Calculated properties

| formula | case | functional | remark | result |
|---|---|---|---|---|
| anatase TiO₂/SiO₂ (100) superlattice | 3 and 1 cation planes in turn, stress-free, space group Pmma | HSE06 on r²SCAN+rVV10 geometries | not checked against measurements | calculated band-gap energy 3.4 eV |
| polar Pca2₁ HfO₂ containing La on 6.25% of cation sites together with compensating O-site vacancies on 1.56% of O sites | 0% biaxial strain relative to the polar phase's (111) plane, lowest-energy orientation for this phase, one Hf₃₀La₂O₆₃ SQS cell | DFT-r2SCAN | not checked against measurements | calculated band-gap energy (counting any defect levels) 4.0 eV |
| polar Pca2₁ phase of Hf₀.₅Zr₀.₅O₂ with 3.12 cat.% Y and 3.12 cat.% P | fully relaxed, single Hf₁₅Zr₁₅YPO₆₄ SQS | r²SCAN+rVV10 | not checked against measurements | calculated band-gap energy (counting any defect levels) 4.3 eV |
| polar Pca2₁ phase of ZrO₂ with 3.12 cat.% Mg and 6.25 cat.% Ta | stress-free, one SQS (Zr₂₉Ta₂MgO₆₄), homogeneous switching, polar layers become spacers and spacers become polar | HSE06 on r²SCAN+rVV10 geometries | the band's highest image may be no saddle; another path to the same state is lower | calculated band-gap energy (at the transition state) 5.8 eV |
| AlN, layered hexagonal, buckling suppressed by constraint, cation-site dopants Zn (8.33%) and Hf (8.33%) | εxx = εyy = +3% referred to the wurtzite phase's (0001) plane, one SQS realization, Al₄₀Zn₄Hf₄N₄₈ | HSE06 on r²SCAN+rVV10 geometries | this method missed its lab check | calculated band-gap energy (counting any defect levels) 3.4 eV |
| sphalerite-type GaN with Be and Sn occupying 12.5% and 12.5% of the cation sublattice, respectively | fully relaxed, single Ga₃₆Be₆Sn₆N₄₈ SQS | HSE06 on r²SCAN+rVV10 geometries | this method missed its lab check | calculated band-gap energy (counting any defect levels) 2.6 eV |
| monoclinic (P21/c) ZrO2 with Al on 3.12% of the cation sites and H on 1.56% of the anion sites | stress-free, one quasi-random Zr31AlO63H cell | HSE06 on r²SCAN+rVV10 geometries | not checked against measurements | calculated band-gap energy (counting any defect levels) 5.1 eV |
| Al-substituted ZnO in the zinc blende structure, 12.5% of cation sites, charge-balanced by empty cation sites (6.25% of cation sites) | fully relaxed, single Zn₃₉Al₆O₄₈ SQS | DFT-r2SCAN | the same calculation in HSE06 missed its lab check | calculated band-gap energy (counting any defect levels) 1.2 eV |
| wurtzite GaN with As on 4.17% of the anion sites | stress-free, Ga48N46As2 cell, uniform polarization reversal through the layered hexagonal structure | HSE06 on r²SCAN+rVV10 geometries | - | calculated band-gap energy (at the transition state) 2.2 eV |
| tetragonal (P42/nmc) Hf₀.₅Zr₀.₅O₂ co-doped with 6.25 at.% Si and 6.25 at.% Ce (cation basis) | fully relaxed, single Hf₁₄Zr₁₄Si₂Ce₂O₆₄ SQS | HSE06 on r²SCAN+rVV10 geometries | not checked against measurements; the tetragonal cell is distorted, and is tetragonal only on average | calculated band-gap energy (counting any defect levels) 4.0 eV |
| parallel CdI₂-type ZnBr₂-on-SnS₂ bilayer, AbC BcA stacked | stacking listed bottom to top, anions in uppercase, layers strained to a common in-plane lattice constant | optB86b-vdW | not checked against measurements | calculated band-gap energy 1.5 eV |
| rock salt Al0.75Sc0.25N with Be on 8.33% of the cation sites and O on 8.33% of the anion sites | stress-free, one quasi-random Al32Sc12Be4N44O4 cell | HSE06 on r²SCAN+rVV10 geometries | this method missed its lab check | calculated band-gap energy (counting any defect levels) 3.1 eV |